Calculated properties

* intermetallic La3Ni4Zn2 (C2/m): r²SCAN plasma energy 2.71 eV, root-mean-square Fermi velocity 3.01 ×10⁵ m/s, ρλ 21.8 ×10⁻¹⁶ Ω m², minimum unscreened plasma frequency 2.30 eV, max. plasma freq. 3.18 eV, resistivity × MFP along the best axis 16.9 ×10⁻¹⁶ Ω m²